anatase titanium dioxide (space group I41/amd, No. 141), Cu_{Ti}, charge +2, spin 5/2, about Cs symmetry, nucleus: Cu with 6 O at 1.93 to 2.01 Å, part of the defect and with the most spin by DD-PBE0 on HSE06 geometries (remark: transition-metal guests' couplings missed their lab check; a lower, rearranged state exists; the orbital term is left out, and may be large) → b(⁶³Cu) in A∥ = a + 2b -1.87 MHz